DFT results

r2SCAN on HSE06 geometries gives Ga on Al's site next to interstitial H in α-Al2O3 [R-3c] (charge 0, spin 1/2, about C3 symmetry, nucleus: Al with 6 O at 1.85 to 1.98 Å, 3.67 Å from the atom with the most spin, mean of 3 alike, the higher in isotropic coupling's size of 2 such) (remark: this charge is never the stable one) a quadrupole coupling constant C_Q(²⁷Al) of 2.08 MHz and a Voronoi spin population of the atom of 0.002 electrons.

r2SCAN on HSE06 geometries gives Sb_N in aluminium nitride (charge +3, spin 3/2, about C3v symmetry, nucleus: Al with 4 N at 1.85 to 1.91 Å, 4.93 Å from the atom with the most spin, mean of 6 alike) (remark: the ground state is unsure) a quadrupole coupling constant C_Q(²⁷Al) of -5.12 MHz and a Voronoi spin population of the atom of 0.008 electrons.